H⁻ production by DEA to gas-phase TeH(NCO) with Te(NCO) as the neutral fragment / CCSD(T)//ωB97X-D3(BJ) (remark: not checked against measurements) / thermochemical threshold energy at 0 K 1.87 eV